First-principles data

crystal; system; method; remark; result
antipolar Pbca-Hf0.5Zr0.5O2 with 6.25% of the host cations replaced by lanthanum and 1.56% of the oxygen sites left vacant to compensate; Hf15Zr15La2O63 SQS supercell, one configuration, matched to the polar phase's (111) plane at -3% biaxial strain, own lowest-energy orientation; r²SCAN+rVV10; -; "average effective coordination number of La 6.4; mean bond length around La 2.357 Å; average effective coordination number of Hf 6.7; mean bond length around Hf 2.112 Å; average effective coordination number of Zr 6.6; mean bond length around Zr 2.123 Å"
La-doped Pbcn HfO2 (12.5 cat.% La) with compensating O vacancies on 3.12% of O sites; zero pressure, one Hf28La4O62 SQS; r²SCAN+rVV10; -; "average effective coordination number of La 6.7; mean bond length around La 2.403 Å; average effective coordination number of Hf 6.0; mean bond length around Hf 2.102 Å; average effective coordination number of O 3.0; mean bond length around O 2.118 Å"
tetragonal (P42/nmc) ZrO2 with La on 12.5% of the cation sites and compensating vacancies on 3.12% of the O sites; clamped to the polar phase's (001) plane at +2% biaxial strain, in its own lowest orientation, one quasi-random Zr28La4O62 cell; r²SCAN+rVV10; the tetragonal cell is distorted, and is tetragonal only on average; "average effective coordination number of La 7.4; mean bond length around La 2.459 Å; average effective coordination number of Zr 6.3; mean bond length around Zr 2.151 Å; average effective coordination number of O 3.2; mean bond length around O 2.167 Å"
monoclinic (P21/c) HfO2 with La on 6.25% of the cation sites and compensating vacancies on 1.56% of the O sites; clamped to the polar phase's (111) plane at -3% biaxial strain, in its own lowest orientation, one quasi-random Hf30La2O63 cell; r²SCAN+rVV10; -; "average effective coordination number of La 6.2; mean bond length around La 2.350 Å; average effective coordination number of Hf 6.4; mean bond length around Hf 2.108 Å; average effective coordination number of O 3.3; mean bond length around O 2.115 Å"
oxygen-deficient, lanthanum-doped ZrO2 in the polar Pca21 structure (compensating vacancies on 1.56% of O sites, dopants on 6.25% of cation sites and filling adjacent cation layers one by one along the c axis); Zr30La2O63 supercell, zero stress; r²SCAN+rVV10; -; "average effective coordination number of La 6.4; mean bond length around La 2.389 Å; average effective coordination number of Zr 6.6; mean bond length around Zr 2.145 Å; average effective coordination number of O 3.3; mean bond length around O 2.150 Å"
Pca2_1 ZrO2:(La,Ce) with 6.25% La and 3.12% Ce on the cation sublattice and 1.56% charge-compensating V_O on the O sublattice; zero pressure, one Zr29La2CeO63 SQS; r²SCAN+rVV10; -; "average effective coordination number of La 6.7; mean bond length around La 2.400 Å; average effective coordination number of Zr 6.6; mean bond length around Zr 2.145 Å; average effective coordination number of Ce 6.9; mean bond length around Ce 2.281 Å"